formula	symmetry	method	result
Se3W	No. 221	PBE+D3(BJ)	density of states within about 0.2 eV of the Fermi level 0.695 states/eV per atom; mean Fermi velocity 5.819 10⁵ m/s; energy relative to the P4/ncc structure 323.1 meV/atom
Ag2TaTi	No. 10	LDA	density of states within about 0.2 eV of the Fermi level 0.731 states/eV per atom; mean Fermi velocity 4.268 10⁵ m/s